Computed values

At the DFT (r2SCAN) level, a Ga atom (bonded to 4 O; 3.10 Å from the defect) at interstitial H (charge +1; as a hydroxyl; nearest metals Ga at 2.3 Å, Ga at 2.6 Å, In at 2.7 Å, Ga at 2.9 Å and Ga at 3.1 Å) in underdense amorphous InGaZnO<sub>4</sub> of density 4.75 g/cm³ (remark: not checked against measurements; a learned potential made the glass; includes a lasting rearrangement of the glass; without the cell's charged background, about 0.2 eV higher per unit of positive charge; with the core hole its sign may differ) shows an initial-state gallium 1s core-electron binding energy minus its mean value in the film without defects of 0.12 eV and a ΔE<sub>B</sub>(Ga 1s, initial state) with respect to the same site in the defect-free cell of 0.43 eV.